Calculated properties

Compound, Symmetry, Theory, Calculated bandgap energy [eV]
CoTe, P6_3/mmc, HSE06, 0.00